Simulation summary

- gaseous Ru(CO)(N2), name: carbonyl(dinitrogen)ruthenium: ωB97X-D3(BJ) zero-point energy 0.432 eV, lowest harmonic wavenumber 62 cm-1, highest harmonic wavenumber 2407 cm-1
- substitutional La on the Hf site in the TiN(001)/m-HfO2(010)/TiN(001) metal–insulator–metal stack, 2.8 Å from the electrode's outer plane at interface 1, at a site bonded to 7 O, 9.4×10¹³ per cm²: HSE06 (remark: one site in one model; only its sign was checked against measurements) shift of the electron barrier (positive if the effective work function rises) 0.28 eV
- amorphous Ga-Zn-O with Ga:Zn = 1:5, O atom (bonded to 3 Zn; to 4 Zn without the defect; 2.55 Å from the defect) at an O vacancy (charge +2; the missing O was bonded to 4 Zn; nearest metals Zn at 1.9 Å, Zn at 2.4 Å, Zn at 2.7 Å, Zn at 2.8 Å and Ga at 3.1 Å): r2SCAN (remark: such values missed their lab check; a learned potential made the glass; includes a lasting rearrangement of the glass) quadrupole coupling C_Q of ¹⁷O 3.74 MHz, field-gradient asymmetry η 0.10
- amorphous Si2N2O with 1.7 NH2/nm², 3.4 OH/nm² and 3.4 NH/nm², band of the Si-O stretch of OH bonded to Si (mixed with the motion of the slab's own bonds; the higher in wavenumber of 2 such; 3 modes per cell), 1.2 nm² cell: PBEsol (remark: one small patch, and a learned potential made the glass) mean length of the stretching bonds 1.633 Å